First-principles data

Q: What does r2SCAN molecular dynamics give for the recoil ejection of NH from the surface of β-Si3N4(0001) with 6.0 Si-H and 6.0 NH per nm² (one run with NH recoiling as a unit at an initial 11.21 eV along the outward normal, bound to the surface by 2 N–Si bonds, its N starting 1.22 Å below the uppermost atom, 1.50 nm² supercell at 0 K)?
A: The perpendicular kinetic energy E<sub>⊥</sub> of NH at 80.44 fs is 0.20 eV and the perpendicular kinetic energy E<sub>⊥</sub> of NH at 106.24 fs is 0.32 eV.